Computed values

At the DFT-PBEsol level, LiAgSe (space group P2₁) shows an atomic volume of 18.2 Å³ per atom.
According to DFT-r2SCAN, SmScIr₄ (space group F4̄3m) (remark: doubtful) has a N(E) within ~0.4 eV of EF of 1.634 states/eV per atom and a degree of spin polarisation around EF of 68.08 %.
According to DFT-PBEsol, wurtzite InN (space group P63mc) has a lattice constant a of 3.531 angstrom, a lattice constant c of 5.703 angstrom, a crystallographic density Dx of 6.948 g/cc, a nearest-neighbor distance averaged over all atoms of 2.152 angstrom and an average nearest-neighbor distance around In (CN = 4) of 2.155 angstrom. Experimentally, it has a = 3.545, c = 5.703 Å (wurtzite, 298 K) and a density of 6.88 g/cm³ (wurtzite, 300 K).
According to SevenNet-0 (machine-learned potential), t-hafnium oxide (100) (film 5.3 angstroms in thickness) has a surface energy σ of 1.60 J m⁻².